| Crystal | Space group | Case | Theory | Result |
|---|---|---|---|---|
| PdHg | P213 | (001) surface, 13.0 Å film | r²SCAN+SOC | density of states within about 0.2 eV of the Fermi level 0.288 states/eV per atom |
| rhombohedral Au2Mg4Sn | R-3m | - | r²SCAN | density of states within about 0.2 eV of the Fermi level 0.312 states/eV per atom |
| cubic Cu2PdPt | Fm-3m | (110) face, 4.2 Å film | HISS+SOC | density of states within about 0.2 eV of the Fermi level 0.367 states/eV per atom |
| tetragonal Co8W | I4/mmm | - | PBEsol | density of states within about 0.2 eV of the Fermi level 1.218 states/eV per atom; spin polarisation near the Fermi level -53.55 %; shear modulus (Hill average) 125.9 GPa; Young's modulus (Hill average) 324.6 GPa; elastic constant C11 456.9 GPa; elastic constant C12 100.1 GPa |
| Sr3Au2Sn | P4/mmm | - | HSE06 | density of states within about 0.2 eV of the Fermi level 0.465 states/eV per atom |
| rhombohedral Co3Ga4 | R-3m | - | HSE06 | density of states within about 0.2 eV of the Fermi level 0.480 states/eV per atom |
| Pd4Au4Ag | - | (100) film, about 8 Å thick (on the ordered crystal's own axes) | PBEsol | density of states within about 0.2 eV of the Fermi level 0.924 states/eV per atom |
| Ni3Cu | Imm2 | (100) surface, 7.4 Å film | mTASK | density of states within about 0.2 eV of the Fermi level 0.866 states/eV per atom; spin polarisation near the Fermi level -72.44 %; largest spin moment on one atom 0.874 μB |